Ti5CuAl4 (P4/mmm); r2SCAN; C33 183.0 GPa; C44 114.9 GPa; νH 0.256; longitudinal sound velocity vl (polycrystalline) 7.102 km s⁻¹; polycrystalline shear wave velocity 4.066 km s⁻¹; Debye temperature from elastic wave velocities 537.8 K
Sc6SnSe5 (C2/m); r²SCAN+rVV10; electronic DOS in a window of about ±0.4 eV centered on the Fermi energy 0.539 states/eV per atom
Au2Ag (Fddd), substitutional magnesium on the silver site, 1 in every 8 substituted; PBEsol; energy of substitution -1.4 eV
InGa4AlAs6 (Pm), neutral indium-site vacancy, 48-atom supercell, elemental reference states; HSE06 (remark: doubtful: it includes the strain energy of another functional's geometry); defect formation enthalpy ΔHf 3.8 eV